First-principles data

tungsten trisulfide (WS₃) (P4/ncc) by PBEsol => elastic tensor component C33 13.23 GPa, elastic tensor component C44 4.60 GPa, polycrystalline Poisson's ratio ν (Hill average) 0.221
Nb1 S8 Ta2 V1 (Pmmm), (001) in-plane biaxial strain of -3% by PBEsol => lattice parameter a 3.186 Å, lattice constant b 8.089 Å, c-axis lattice parameter 8.472 Å, density ρ 5.797 g/cm³, mean nearest-neighbour distance 2.343 Å, shortest S nearest-neighbour distance 2.271 Å
MgLa2TiO6 (P21/c), +3% uniaxial strain along [100] by PBE => calculated minimum vertical band gap 3.123 eV
GaAl7As4Sb4 (Cm), +1.5% biaxial strain in the (100) plane by PBEsol => electron band mass 0.10 m₀
C2 Ge3 Si3 (Pmm2), (001) in-plane biaxial strain of +2.4% by PBEsol => D(E) averaged from about 0.4 eV below to about 0.4 eV above EF 0.137 states/eV per atom, average of the two in-plane principal stresses (tension taken as positive) 4.140 GPa
Co1 Mo1 Nb1 Ru1 (Pmmm), (001) in-plane biaxial strain of -1.2% by MACE-MPA-0 (machine-learned potential) => V/N 14.4 Å³ per atom
C1 Hf2 N1 (Pm) by PBE => formation energy from the elements -1.42 eV per atom
Co2 Ni1 Pt1 Si4 (Pm), (001) in-plane biaxial strain of -1% by PBE => V/N 12.7 Å³ per atom
Al5 As2 In1 P4 (Cm) by PBEsol => lattice parameter a 14.69 Å, lattice constant b 3.957 Å, c-axis lattice parameter 9.435 Å, density ρ 3.292 g/cm³, mean nearest-neighbour distance 2.399 Å, β angle of the conventional unit cell 105.6 deg
alpha-GeTe (R3m), -1.5% biaxial strain in the (11-20) plane by PBEsol => strain energy 4.078 meV per atom, average of the two in-plane principal stresses (tension taken as positive) -1.651 GPa
Ge4S2SeTe (Pm), +1% uniaxial strain along [100] by rev-vdW-DF2 => calculated VBM–CBM gap 0.67 eV
Fe2 Ni2 O1 (Cmmm) by PBEsol => net magnetic moment μ 1.49 μB per atom
Ba1 Hf2 O6 Sr1 (P4/mmm), (100) in-plane biaxial strain of -1% by PET-OMat-S (machine-learned potential) => strain energy 3.343 meV per atom, average of the two in-plane principal stresses (tension taken as positive) -3.789 GPa
Ba1 Bi2 Ru2 (I4/mmm) by PBE => formation energy from the elements -0.07 eV per atom
Au3 Si1 Sn3 (Cm) by r2SCAN => D(E) averaged from about 0.2 eV below to about 0.2 eV above EF 0.333 states/eV per atom
Ge3 Si1 (R3m), under biaxial strain of -3% in the (101̄0) plane, other dimensions fixed by PBE => strain energy 23.67 meV per atom, average of the two in-plane principal stresses (tension taken as positive) -5.912 GPa
TaNbS5 (Amm2) by PBEsol => density ρ 4.322 g/cm³, mean nearest-neighbour distance 2.371 Å, lattice parameter a 4.723 Å, lattice constant b 4.859 Å, c-axis lattice parameter 14.54 Å, average distance from the S site to the atoms in its nearest-neighbour shell 2.406 Å
Ge8 Si1 Sn1 (Cm), (001) in-plane biaxial strain of +3% by PBEsol => strain energy 16.39 meV per atom, average of the two in-plane principal stresses (tension taken as positive) 3.580 GPa
Ge7 Pb1 (Pmm2) by GFN1-xTB (tight binding) => Debye temperature from elastic wave velocities 247.7 K
Sn3PbS2Se2, sheet, -1.5% biaxial strain in its plane by optB88-vdW (remark: doubtful) => IP 4.40 eV
Co1 Ru1 (Pm3̄m) by vdW-DF-cx => formation energy from the elements 0.35 eV per atom
Bi2 Co1 Ge1 O6 (R3), (0001) in-plane biaxial strain of -0.75% by PET-OMat-S (machine-learned potential) => strain energy 1.294 meV per atom, average of the two in-plane principal stresses (tension taken as positive) -2.186 GPa
Mo1 S6 Ti1 W1, two-dimensional structure by PBE => electron affinity χ 5.80 eV
Hf1 N3 Ti1 Zr1 (Imm2), -1.6% [100] uniaxial strain by r2SCAN => V/N 11.1 Å³ per atom
titanium carbide (TiC) (P3m1) by vdW-DF-cx => calculated VBM–CBM gap 0.00 eV
zinc-blende GaSb (F-43m) by PBEsol => V/N 29.4 Å³ per atom
Al3 B3 N5 P1 (Amm2) by rev-vdW-DF2 => formation energy from the elements -0.64 eV per atom
cubic SrZrO3 (Pm-3m), +3% biaxial strain in the (111) plane, other dimensions held by WC => electron band mass 0.49 m₀
L12 lanthanum tristannide (Pm3̄m), +2.25% [001] uniaxial strain by r2SCAN (remark: doubtful) => D(E) averaged from about 0.2 eV below to about 0.2 eV above EF 0.570 states/eV per atom, avg. Fermi velocity vF 6.442 10⁵ m/s
LiScHf2O6 (Pmm2) by PBEsol => calculated minimum vertical band gap 3.492 eV
As1 O8 P1 Pb3 (R3m), at a pressure of 4 GPa by LDA => electron band mass 0.58 m₀
1T-HfSe2 (P-3m1), +1.5% biaxial strain in the (0001) plane, other dimensions held by SevenNet-0+D3(BJ) (machine-learned potential) (remark: without LO-TO splitting) => highest Γ-point phonon frequency 199 cm^-1